Simulation summary

formula; system; theory; remark; computed mean position of the S p gap level above E_VBM [eV]; computed low-energy edge of the S p gap level, E − EV [eV]; computed S p gap-level top, E − EV [eV]; fractional occupation of the S p impurity level within the gap [%]; sulfur share of the sulfur p level in the band gap [%]
monoclinic β-Ga2O3 (C2/m) with 1.11% of the O atoms replaced by S (6.3×10²⁰ cm⁻³); periodic array of neutral dopants, site next to 3 Ga (1 tetrahedral), undoped r2SCAN lattice, no SOC; DFT-r2SCAN; not checked against measurements; 0.34; 0.20; 0.46; 100; 31